Computed values

[r²SCAN] V_O complex with 2 N replacing 2 neighboring O, near the a-Al2O3/a-SiO2 interface, 1.2 Å into the amorphous Al2O3 from interface 1 (remark: one site in one model; one charge is only metastable; includes a wider rearrangement of the stack; an unsure charge correction; the same calculation in HSE06 missed its lab check): (-2/-3) charge transition level above the VBM of amorphous Al2O3 = 6.26 eV